Simulation summary

Compound; Space group; Case; Theory; Cubic-to-harmonic force ratio in percent at classical thermal displacements; Four-phonon percentage of the total scattering rate of heat-carrying phonons; Coherence contribution to lattice thermal conductivity in percent
orthorhombic vanadium iron silicide V₄Fe₂Si₅; #72; evaluated at temperature T = 300 K; r²SCAN; 13; 3; 4
rhombohedral La₂MgSiO₆; #148; evaluated at temperature T = 600 K; r²SCAN; 16; 17; 23
cubic perovskite potassium trifluoronickelate; -; evaluated at temperature T = 300 K; r²SCAN+U; 24; 24; 8
orthorhombic calcium titanium oxide CaTi₂O₅; #59; evaluated at temperature T = 300 K; r²SCAN; 15; 7; 7
βI-lithium cobalt orthosilicate; -; evaluated at temperature T = 300 K; r²SCAN+U; 17; 5; 3
monoclinic Li₂CoGeS₄; #7; evaluated at temperature T = 600 K; r²SCAN; 29; 18; 5
ZnZrNb2O8; P2; at 600 K; r²SCAN; 20; 15; 41
rhombohedral barium cerium zirconium sulfide Ba₃CeZrS₆; #167; evaluated at temperature T = 600 K; r²SCAN+rVV10; 24; 9; 19
half-Heusler ScAuSn; #216; evaluated at temperature T = 300 K; r²SCAN; 17; 5; 1
monoclinic palladium(II) selenate; #15; evaluated at temperature T = 300 K; r²SCAN; 17; 32; 6
trigonal yttrium silver telluride YAgTe₂; #156; evaluated at temperature T = 300 K; r²SCAN+rVV10; 24; 25; 13
double perovskite strontium aluminum niobate; -; evaluated at temperature T = 300 K; r²SCAN; 12; 18; 8
trigonal yttrium scandium nitride Y₂ScN₃; #164; evaluated at temperature T = 300 K; r²SCAN; 11; 9; 4
monoclinic yttrium cobalt titanium oxide Y₂CoTiO₆; #14; evaluated at temperature T = 600 K; r²SCAN+U; 20; 13; 29
NiCo5S8; F-43m; at 300 K; r²SCAN; 17; 3; 1
tetragonal lithium calcium orthosilicate; #121; evaluated at temperature T = 600 K; r²SCAN; 21; 20; 17
orthorhombic lithium magnesium germanate; #31; evaluated at temperature T = 300 K; r²SCAN; 18; 4; 2
orthorhombic indium(II) sulfide; #58; evaluated at temperature T = 300 K; r²SCAN; 18; 6; 1
La2SiO5; P21/c; at 300 K; r²SCAN; 14; 6; 16
monoclinic zinc manganese fluoride ZnMnF₄; #14; evaluated at temperature T = 300 K; r²SCAN+U; 22; 13; 12
rhombohedral rhenium(III) chloride; #166; evaluated at temperature T = 300 K; r²SCAN+rVV10; 14; 10; 13
tetragonal BaNdCuO₂(BO₃); #100; evaluated at temperature T = 300 K; r²SCAN; 15; 14; 10
orthorhombic sodium lithium aluminum phosphide Na₂LiAlP₂; #64; evaluated at temperature T = 300 K; r²SCAN; 22; 12; 11
tetragonal AgCuHgGeSe₄; #82; evaluated at temperature T = 300 K; r²SCAN+rVV10; 24; 33; 19